First-principles data

Formula  Symmetry  System  Functional  Paramagnet's largest lasting local moment along one axis by DMFT [μB]  Largest instantaneous local moment along one axis by DMFT [μB]
CsRb<sub>3</sub>CaCr<sub>3</sub>Br<sub>6</sub>Cl<sub>6</sub>  R-3, no. 148  u: 6.2, double counting: following, kelvin: 600  r2SCAN+DMFT at 600 K with U = 6.2 eV, paramagnetic  3.90  3.96